| formula | symmetry | method | computed Eg^dir [eV] | computed fundamental gap including spin–orbit effects [eV] |
|---|---|---|---|---|
| Be10Cd8Mg2S5Se15 | Pc, monoclinic | HSE06 hybrid DFT | 3.14 | 3.04 |
| AgAlS4Sn2 | P2_1/c, monoclinic | HSE06 hybrid DFT | 2.58 | 2.41 |